Computed values

| formula | space group | case | theory | result |
|---|---|---|---|---|
| Ba1 Ni2 O8 P2 | R3̄ | T = 600 K | r2SCAN+U | Λ_median of heat-carrying phonons 8.0 nm; median group velocity of heat-carrying phonons 2.8 km s⁻¹; median relaxation time τ of the heat carriers 2.6 ps |
| LaPdSn | P-62m | - | r2SCAN | resistivity ρa at room temperature 62 uOhm cm; c-axis resistivity at room temperature 32 uOhm cm |
| SrHfO₃ (strontium hafnium oxide) | R3̄c | conduction-band electrons | r2SCAN with spin–orbit coupling | S at carrier concentration 1e+18 cm⁻³ and T = 900 K -676 μV K⁻¹; S at carrier concentration 1e+19 cm⁻³ and T = 900 K -479 μV K⁻¹; S at carrier concentration 1e+20 cm⁻³ and T = 900 K -288 μV K⁻¹; S at carrier concentration 1e+21 cm⁻³ and T = 900 K -133 μV K⁻¹ |
| La₄Ti₃O₁₂ (lanthanum titanium oxide) | R3̄ | - | r2SCAN | maximum phonon frequency 756 cm⁻¹; average phonon frequency 326 cm⁻¹; first-moment Debye temperature 626 K; largest gap in the phonon spectrum 0 cm⁻¹; vibrational zero-point energy 60.6 meV per atom; mass-specific isochoric heat capacity at 298 K 0.422 J/g·K |